Compound; Space group; Case; Theory; Result
Ti2VSi3; No. 38; (010) in-plane biaxial strain of +1%; r²SCAN; "maximum first-shell V–neighbour separation r_max 2.847 Å; out-of-plane strain normal to (010) -0.866 %"
V2NiAl2B2; Cmmm; -1% biaxial strain in the (001) plane; r²SCAN; "maximum first-shell V–neighbour separation r_max 2.233 Å; out-of-plane strain normal to (001) 0.723 %"
TiVRh; No. 13; (001) in-plane biaxial strain of -1.5%; r²SCAN; "maximum first-shell V–neighbour separation r_max 3.217 Å; out-of-plane strain normal to (001) 1.686 %"
1T''-VTe2; C2/m; +1% biaxial strain in the (010) plane; r2SCAN+D3(BJ); "maximum first-shell V–neighbour separation r_max 2.801 Å; out-of-plane strain normal to (010) -0.453 %"
TlVF8; Amm2; +2% uniaxial strain along [001]; HSE; "maximum first-shell V–neighbour separation r_max 1.955 Å; average transverse strain -0.770 %"
ZrVS3Se; No. 6; uniaxial strain ε = -0.75% along [010]; rVV10; "maximum first-shell V–neighbour separation r_max 2.517 Å; average transverse strain 0.173 %"
CrB-type vanadium monoboride; -; -; r²SCAN; maximum first-shell V–neighbour separation r_max 2.320 Å
V3CP; No. 63; (001) in-plane biaxial strain of -1%; r²SCAN; "maximum first-shell V–neighbour separation r_max 2.056 Å; out-of-plane strain normal to (001) 0.778 %"
α-zinc pyrovanadate; -; at 3 GPa; r²SCAN; "maximum first-shell V–neighbour separation r_max 1.760 Å; volumetric change -5.617 %"
NbV2Ge6; C222; -; r²SCAN; maximum first-shell V–neighbour separation r_max 2.821 Å
Mo2WVSe5Te3; No. 6; at 1.5 GPa; r2SCAN+D3(BJ); "maximum first-shell V–neighbour separation r_max 2.668 Å; volumetric change -3.398 %"